crystal	space group	functional	remark	alloy formation enthalpy from the P21/c parent compounds IrSbP and IrBiP [meV/atom]
Ir2BiSbP2	No. 4	HSE12	doubtful: it includes the strain energy of another functional's geometry	9.056